Simulation summary

Crystal	Case	Functional	Remark	Result
amorphous Ga-Zn-O with Ga:Zn = 1:5	O atom (neighbours Ga at 1.89 Å (which has 4 O), Zn at 1.92 Å (3 O), Zn at 2.06 Å (4 O), Zn at 2.29 Å (4 O); 2.72 Å from the defect) at an O vacancy (charge +2; the missing O was bonded to 1 Ga and 3 Zn; nearest metals Zn at 2.0 Å, Zn at 2.4 Å, Zn at 2.6 Å, Ga at 2.6 Å and Zn at 3.0 Å), broadened by 1 eV, energy scale aligned to the experimental peak of ZnO	LAK with a full core hole on r2SCAN geometries	not checked against measurements; a learned potential made the glass	O K-edge absorption cross section at the 1st of 2 peaks 1.21 Mb; σ_peak (O K-edge, 2nd of 2 peaks) 0.48 Mb
a-InGaZnO₄ cooled at a rate of 3 × 10¹² K/s	O atom (neighbours Zn at 1.85 Å (which has 4 O), Zn at 1.92 Å (5 O), Zn at 2.07 Å (4 O), In at 2.13 Å (5 O)), quenched, defect-free, sample ID 6, 1 eV broadening applied, energy calibrant: measured ZnO peak	LAK with a full core hole on r2SCAN geometries	not checked against measurements; a learned potential made the glass	O K-edge absorption cross section at the 1st of 3 peaks 0.78 Mb; σ_peak (O K-edge, 2nd of 3 peaks) 0.82 Mb; O K-edge absorption cross section at the 3rd of 3 peaks 0.79 Mb
In-Ga-Zn oxide (amorphous, 1:1:2 metal atomic ratio)	O atom (neighbours Zn at 1.98 Å (which has 4 O), Zn at 2.07 Å (4 O), In at 2.14 Å (6 O), In at 2.24 Å (5 O)), quenched, defect-free, sample ID 6, 1 eV broadening applied, energy calibrant: measured ZnO peak	LAK with a full core hole on r2SCAN geometries	not checked against measurements; a learned potential made the glass	O K-edge absorption cross section at the 1st of 4 peaks 0.88 Mb; σ_peak (O K-edge, 2nd of 4 peaks) 0.92 Mb; O K-edge absorption cross section at the 3rd of 4 peaks 0.31 Mb; maximum cross-section of the 4th of 4 peaks in the O K-edge absorption spectrum 0.40 Mb
amorphous Ga-Zn-O with Ga:Zn = 1:1	O atom (neighbours Ga at 1.83 Å (which has 4 O), Ga at 1.86 Å (4 O), Zn at 1.91 Å (4 O)), quenched, defect-free, sample ID 7, 1 eV broadening applied, energy calibrant: measured ZnO peak	LAK with a full core hole on r2SCAN geometries	not checked against measurements; a learned potential made the glass	O K-edge absorption cross section at the 1st of 2 peaks 1.36 Mb; σ_peak (O K-edge, 2nd of 2 peaks) 0.44 Mb
amorphous In-Ga oxide (In:Ga = 2:1)	O atom (neighbours Ga at 1.80 Å (which has 4 O), Ga at 1.82 Å (4 O), In at 2.20 Å (6 O); 2.54 Å from the defect) at an O vacancy (charge +2; the missing O was bonded to 1 In and 2 Ga; nearest metals Ga at 2.6 Å, In at 2.7 Å, In at 2.9 Å, Ga at 2.9 Å and Ga at 3.5 Å), 1 eV broadening, energy scale calibrated to ZnO's measured peak	r2SCAN with a full core hole	not checked against measurements; a learned potential made the glass; includes a lasting rearrangement of the glass	O K-edge absorption cross section at the 1st of 3 peaks 0.92 Mb; σ_peak (O K-edge, 2nd of 3 peaks) 0.96 Mb; O K-edge absorption cross section at the 3rd of 3 peaks 0.92 Mb
amorphous In-Zn-O with In:Zn = 2:1	O atom (neighbours Zn at 1.97 Å (which has 4 O), In at 2.02 Å (5 O), Zn at 2.04 Å (5 O); 3.74 Å from the defect) at an O vacancy (charge 0; the missing O was bonded to 1 In and 3 Zn; nearest metals Zn at 1.9 Å, In at 2.2 Å, Zn at 2.3 Å, Zn at 2.3 Å and In at 3.3 Å), broadened by 1 eV, energy scale aligned to the experimental peak of ZnO	r2SCAN with half a core hole	not checked against measurements; a learned potential made the glass; includes a lasting rearrangement of the glass	O K-edge absorption cross section at the 1st of 3 peaks 0.86 Mb; σ_peak (O K-edge, 2nd of 3 peaks) 1.12 Mb; O K-edge absorption cross section at the 3rd of 3 peaks 0.66 Mb
amorphous Ga-Zn-O with Ga:Zn = 5:1	O atom (neighbours Ga at 1.83 Å (which has 4 O), Ga at 1.92 Å (5 O), Ga at 2.05 Å (5 O)), quenched, defect-free, sample ID 6, 1 eV broadening applied, energy calibrant: measured ZnO peak	r2SCAN with a full core hole	not checked against measurements; a learned potential made the glass	O K-edge absorption cross section at the 1st of 3 peaks 1.29 Mb; σ_peak (O K-edge, 2nd of 3 peaks) 0.56 Mb; O K-edge absorption cross section at the 3rd of 3 peaks 0.57 Mb
amorphous In-Ga-O with In:Ga = 1:2	O atom (neighbours Ga at 1.84 Å (which has 4 O), Ga at 1.88 Å (4 O), Ga at 2.00 Å (6 O)), quenched, defect-free, sample ID 8, 1 eV broadening applied, energy calibrant: measured ZnO peak	r2SCAN with half a core hole	not checked against measurements; a learned potential made the glass	O K-edge absorption cross section at the 1st of 2 peaks 1.37 Mb; σ_peak (O K-edge, 2nd of 2 peaks) 1.08 Mb
In-Ga-Zn oxide (amorphous, 2:3:1 metal atomic ratio)	O atom (neighbours In at 2.08 Å (which has 5 O), In at 2.08 Å (6 O), Zn at 2.15 Å (5 O), In at 2.50 Å (5 O); 3.76 Å from the defect) at an O vacancy (charge 0; the missing O was bonded to 3 In and 1 Ga; nearest metals In at 1.7 Å, In at 2.3 Å, Ga at 2.5 Å, Ga at 2.8 Å and In at 2.8 Å), broadened by 1 eV, energy scale aligned to the experimental peak of ZnO	r2SCAN with a full core hole	not checked against measurements; a learned potential made the glass	O K-edge absorption cross section at the 1st of 2 peaks 0.68 Mb; σ_peak (O K-edge, 2nd of 2 peaks) 0.78 Mb